Calculated properties

trigonal Ta2W (space group P-3m1, trigonal), (11-20) surface, 9.1 Å film by EAM (force field) => surface energy per unit area 2.2 J/m^2
rhombohedral Co4Pd (space group R-3m, rhombohedral), (11-20) surface, 5.1 Å film by HSEsol (remark: doubtful: the cells may be in different spin or electronic states, so their differences needn't come from the stated change) => magnetization M 1.7 μB per atom
orthorhombic Ba5RhAu2 (space group Pbam, orthorhombic) by r2SCAN+SOC => density of states N(E) averaged over approximately EF ± 0.4 eV 0.679 states/eV per atom
Mo2Ru3Ni (space group P-6m2), (11-20) surface, 6.8 Å film by LDA => density of states N(E) averaged over approximately EF ± 0.2 eV 1.127 states/eV per atom
Cu3Au-type Pt3In, In-site As, 1 in 8 by SOGGA11 => energy of substitution 1.2 eV
trigonal LaGeI (space group P-3m1, trigonal), 2D sheet, 2 layers by r2SCAN+D3(BJ)-ATM+SOC (remark: doubtful) => energy of cleavage 0.1 J/m^2
VNi2Ge, (010)-oriented film, about 8 Å thick (on the ordered crystal's own axes), with Pd for the outermost Ni by HSE06 => calculated bandgap energy 0.0 eV
monoclinic Mo5S7SeTe2 (space group Cm, monoclinic), 2D sheet, 1 layer by HSE06+D3(BJ) => calculated lowest direct bandgap 1.973 eV
monoclinic VPtS2Se2 (space group C2/m, monoclinic) by rVV10 => magnetization M 0.2 μB per atom
monoclinic Ta2ReS5Se (space group Cm, monoclinic), neutral S-on-Se antisite defect, 36-atom cell by r2SCAN+D3(BJ) => average displacement of first-nearest-neighbor atoms away from the defect site -0.018 Å, maximum host-atom displacement 0.042 Å
monoclinic AuCu2NiSn2 (space group C2/m, monoclinic) by SevenNet-l3i5 (machine-learned potential) => lowest zone-center optical phonon frequency (negative if imaginary) 21.09 cm⁻¹
tetragonal La2AuSb4 (space group P-4m2, tetragonal) by r2SCAN => density of states N(E) averaged over approximately EF ± 0.4 eV 0.420 states/eV per atom